trigonal Ga₂AlPAs₂(11-20) slab in No. 156, film thickness 7.9 Å
functional: PBE+D3(BJ)
computed bandgap: 1.09 eV

TaW2Ge2Si4 in Cm
functional: PBEsol
smallest interatomic separation: 2.618 Å

monoclinic LiBO₂(010) slab, film thickness 8.7 Å
functional: AM05
conduction band minimum below the vacuum level: 0.70 eV

SbBr3 in C2/m, sheet, 1 layer
functional: PBE+D3
ionization potential: 6.67 eV